Simulation summary

HfO2(-111) (monoclinic, hydroxylated, 2.3 terminal OH nm⁻² + 2.3 bridging OH nm⁻²), C atom (in C3H8AlO2; bonded to H, O and 2 C) of the adsorbed product of the step O-AlMe(OiPr)* + H2O → O-Al(OH)(OiPr)* + CH4 (earlier: AlMe2(OiPr) monomer binds at O-H and loses Me as CH4), coverage 0.76 per nm² by HSE06 ΔSCF on r²SCAN+rVV10 geometries (remark: its lab check passed, but had no case like this; the product may have lower forms) => core-level C 1s binding energy (from the vacuum level of the adsorbate-free surface, calibrated to one measured line) 291.66 eV
F on N's site with added H near the interface of Si3N4 on the polar faces of GaN, 1.2 Å into the GaN from interface 1, the Ga face, (0001), of GaN against Si3N4 by DFT (r2SCAN) (remark: one site in one model; shallow levels aren't counted; its depth differs with its charge) => stable charge with the Fermi level at the VBM of GaN 3 e, stable charge with the Fermi level at the CBM of GaN 1 e
F-covered monoclinic ZrO2(-111), 18.0 F atoms/nm², reaction Zr(SCH3)* + F* + CH3SH(g) → Zr(SCH3)2* + HF(g) at a top Zr atom (originally bonded to 6 F; already out on the surface, 6.4 Å from its lattice site), in a rebuilt form of the surface, 1.33 nm² cell by HSE06-D3(BJ)//r²SCAN+rVV10 (remark: not checked against measurements; a state may be metastable; includes a rearrangement of the surface; the surface has many rebuilt forms, and lower ones may exist; the surface is metastable, as it has a lower form) => reaction energy of the ligand's uptake -0.16 eV
reaction Co(tmeda)Cl2(g) → Co(s) + 5/2 C(s) + N2(g) + 7/2 CH4(g) + 2 HCl(g), tmeda: tetramethylethylenediamine by RPBE//rev-vdW-DF2 (remark: this method missed its lab check, putting depositions too far uphill) => electronic reaction energy -1.85 eV, reaction free energy with each gas at 1 bar (200 °C) -6.14 eV, reaction free energy with each gas at 1 bar (300 °C) -6.90 eV, reaction free energy with each gas at 1 bar (400 °C) -7.65 eV
reaction 3 Ni(EtCp)2(g) + 11/2 AlCl3(g) → Ni3Al(s) + 9/2 AlCl(g) + 21 C2H2(g) + 12 HCl(g) by r²SCAN+rVV10//rev-vdW-DF2 (remark: this method missed its lab check, putting depositions too far uphill) => electronic reaction energy 72.19 eV, reaction free energy with each gas at 1 bar (200 °C) 47.45 eV, reaction free energy with each gas at 1 bar (300 °C) 42.98 eV, reaction free energy with each gas at 1 bar (400 °C) 38.48 eV
monoclinic Ga2O3, N substituting for O adjacent to Zn substituting for Ga, charge +2, spin 1, on the Ga site with 4 O at a mean 1.84 Å and the O site with 3 Ga at a mean 1.91 Å, about C1 symmetry, nucleus: Ga with 5 O at 1.89 to 2.04 Å, 2.44 Å from the atom with the most spin by PBEsol on HSE06 geometries (remark: the ground state is unsure) => quadrupole coupling eQVzz/h of ⁶⁹Ga 21.6 MHz, net spin on the atom (in its Voronoi cell) 0.023 electrons
conversion of MoBr4(g) + 6 SiH2I2(g) into MoSi2(s) + SiBr4(g) + 3 SiI4(g) + 6 H2(g) by CCSD(T) with measured sublimation enthalpies and rev-vdW-DF2's formation energy of the solid => reaction enthalpy at 298 K -5.02 eV
HBr adsorbed on α-quartz SiO2(10-10) with 7.6 vicinal silanols per nm², coverage 0.76 per nm², intact by r²SCAN+rVV10 => deformation energy of the surface 0.18 eV, deformation energy of the adsorbate 0.05 eV, interaction energy of the deformed adsorbate and surface -0.59 eV, nonlocal dispersion term of the adsorption energy -0.12 eV, zero-point energy change on adsorption 0.05 eV, highest harmonic wavenumber of the adsorbate 1937 cm-1